First-principles data

* hydroxylated monoclinic HfO2(-111), with 2.3 terminal OH and 2.3 bridging OH per nm², reaction O-H* + MoCl5 → O-MoCl4* + HCl (with that O pulled off the surface), 1.31 nm² cell, gas at 10 Pa: transition-state theory on rev-vdW-DF2//r2SCAN+rVV10 (remark: not checked against measurements; other bonds change too; with estimated vibrations) Arrhenius activation energy of desorption of the gaseous product (250 °C) 0.31 eV, log10 of the rate constant of desorption of the gaseous product in s⁻¹ (250 °C) 12.2